According to DFT-r2SCAN, Hf₃Cu₅ (space group No. 123) has a mean Bader basin volume (Hf) of 14.6 Å³ and a mean Bader basin volume (Cu) of 15.7 Å³.
According to DFT-r2SCAN, Sr₂Cu₂Zn₃ (space group No. 12) has a mean Bader basin volume (Sr) of 21.1 Å³, a mean Bader basin volume (Cu) of 20.1 Å³ and a mean Bader basin volume (Zn) of 21.5 Å³.
At the DFT-r2SCAN level, KCoZrS₃ (space group No. 11) shows a mean Bader basin volume (K) of 20.7 Å³, a mean Bader basin volume (Co) of 12.4 Å³, a mean Bader basin volume (Zr) of 12.5 Å³ and a mean Bader basin volume (S) of 28.6 Å³.
According to DFT-r2SCAN, Hf₃PdZn₂ (space group No. 99) has a mean Bader basin volume (Hf) of 17.0 Å³, a mean Bader basin volume (Pd) of 20.1 Å³ and a mean Bader basin volume (Zn) of 17.8 Å³.
According to DFT-r2SCAN, Sc₄SeS₅ (space group No. 12) has a mean Bader basin volume (Sc) of 10.3 Å³, a mean Bader basin volume (Se) of 27.7 Å³ and a mean Bader basin volume (S) of 30.5 Å³.
At the DFT-r2SCAN level, Mg₃Au₂In₃ (space group No. 189) shows a mean Bader basin volume (Mg) of 6.4 Å³, a mean Bader basin volume (Au) of 31.3 Å³ and a mean Bader basin volume (In) of 27.8 Å³.
According to DFT-r2SCAN, LiSr₆Ru₂O₁₂ (space group No. 12) has a mean Bader basin volume (Li) of 2.7 Å³, a mean Bader basin volume (Sr) of 16.3 Å³, a mean Bader basin volume (Ru) of 9.3 Å³ and a mean Bader basin volume (O) of 13.9 Å³.
At the DFT-r2SCAN level, orthorhombic molybdenum nickel boride shows a mean Bader basin volume (Mo) of 12.4 Å³, a mean Bader basin volume (Ni) of 10.1 Å³ and a mean Bader basin volume (B) of 8.1 Å³.
According to DFT-r2SCAN, Tb₂Co₃Si₅ (space group No. 15) has a mean Bader basin volume (Tb) of 15.3 Å³, a mean Bader basin volume (Co) of 13.9 Å³ and a mean Bader basin volume (Si) of 14.9 Å³.
According to DFT-r2SCAN, SrPt5Sb2 (space group Immm) has a mean Bader basin volume (Sr) of 18.1 Å³, a mean Bader basin volume (Pt) of 21.1 Å³ and a mean Bader basin volume (Sb) of 18.7 Å³.
At the r²SCAN+rVV10 level, Ba2CaPt4Bi3 (space group P-4m2) shows a mean Bader basin volume (Ba) of 27.1 Å³, a mean Bader basin volume (Ca) of 14.0 Å³, a mean Bader basin volume (Pt) of 28.6 Å³ and a mean Bader basin volume (Bi) of 26.3 Å³.
At the r²SCAN+rVV10 level, PbHgNpBr₆ (space group No. 163) shows a mean Bader basin volume (Pb) of 25.8 Å³, a mean Bader basin volume (Hg) of 41.2 Å³, a mean Bader basin volume (Np) of 19.9 Å³ and a mean Bader basin volume (Br) of 41.3 Å³.
At the r²SCAN+rVV10 level, Na₄Ac₃SbS₈ (space group No. 166) shows a mean Bader basin volume (Na) of 9.8 Å³, a mean Bader basin volume (Ac) of 24.4 Å³, a mean Bader basin volume (Sb) of 21.4 Å³ and a mean Bader basin volume (S) of 34.9 Å³.
At the r²SCAN+rVV10 level, Ac₄NiRhBr₂ (space group No. 10) shows a mean Bader basin volume (Ac) of 30.1 Å³, a mean Bader basin volume (Ni) of 29.3 Å³, a mean Bader basin volume (Rh) of 33.4 Å³ and a mean Bader basin volume (Br) of 38.7 Å³.
According to r²SCAN+rVV10, C₁₀H₈N₁₂O₂Zn₂ (space group No. 15) has a mean Bader basin volume (Zn) of 11.0 Å³, a mean Bader basin volume (C) of 8.6 Å³, a mean Bader basin volume (O) of 15.0 Å³, a mean Bader basin volume (N) of 13.5 Å³ and a mean Bader basin volume (H) of 4.8 Å³.
According to r²SCAN+rVV10, C₁₆H₁₈N₄O₄ (space group No. 2) has a mean Bader basin volume (C) of 8.9 Å³, a mean Bader basin volume (H) of 5.7 Å³, a mean Bader basin volume (O) of 17.7 Å³ and a mean Bader basin volume (N) of 13.6 Å³.